As4BeSi2Zn (I-42m); HSE06 hybrid DFT; calculated VBM–CBM gap: 1.15 eV
SbS2 (C2/m); an optimally tuned hybrid with spin-orbit coupling; calculated VBM–CBM gap: 1.69 eV
Bi2CdS4 (R-3m); DD-r2SCANH with spin-orbit coupling; calculated VBM–CBM gap: 0.93 eV
CuGaSTe (Cc); HSE06 hybrid DFT; calculated VBM–CBM gap: 1.62 eV
AgCaF4 (I4/mcm); HSE06 hybrid DFT; calculated VBM–CBM gap: 3.20 eV
scheelite-type CrO4Y; HSE06 hybrid DFT; calculated VBM–CBM gap: 1.91 eV
AgCu15O16Sr8 (C2/m); HSE06 hybrid DFT; calculated VBM–CBM gap: 3.17 eV
As32Be16Ge8RhSn7 (P-4); r2SCAN meta-GGA; calculated VBM–CBM gap: 0.00 eV
CdO40Si8Zn15 (P1); HSE06 hybrid DFT; calculated VBM–CBM gap: 4.24 eV
AgPSr (P6_3/mmc); HSE06 hybrid DFT; calculated VBM–CBM gap: 0.90 eV
HfO48Sn7Ti16 (C2/m); r2SCANh; calculated VBM–CBM gap: 3.39 eV
La2MgO6Pd (P2_1/c); HSE06 hybrid DFT; calculated VBM–CBM gap: 3.47 eV
GaNO2Zn2 (Cmc2_1); r2SCAN+rVV10; calculated VBM–CBM gap: 1.55 eV
CaO6W2 (Pnma); HSE06 hybrid DFT; calculated VBM–CBM gap: 0.00 eV
Si31Ta (Cm); HSE06 hybrid DFT; calculated VBM–CBM gap: 0.72 eV
Al2GeMgN4 (Pmn2_1); HSE06 hybrid DFT; calculated VBM–CBM gap: 4.87 eV